{"compound": "amorphous SiO2 with 4.1 OH/nm²", "system": "1,2,4-triazole adsorbed, 1.45 nm² surface unit cell", "method": "r2SCAN+rVV10", "remark": "one patch of a glass that a learned potential made; the slab has a lower form", "change in the cell's dipole moment on adsorption (positive if its positive end points outward) [e Å]": 0.12, "zero-point correction to the adsorption energy [eV]": 0.06, "harmonic entropy of adsorption (250 °C, 1 bar) [J/(mol K)]": -174}